| formula | symmetry | case | functional | result |
|---|---|---|---|---|
| SiGe | P-6m2 | -2.4% biaxial strain in the (10-10) plane | SevenNet-l3i5 (machine-learned potential) | E_strained − E_unstrained 10.99 meV/atom; ⟨σ_∥⟩ (tension positive) -3.397 GPa |
| L12 Ag3Mg | Pm-3m | -2.4% (001) biaxial strain, out-of-plane dimension fixed | PBEsol | avg. NN distance r_NN 2.815 angstrom; minimum distance from Ag to its nearest neighbors 2.815 angstrom; maximum first-shell Ag–neighbour separation r_max 2.850 angstrom |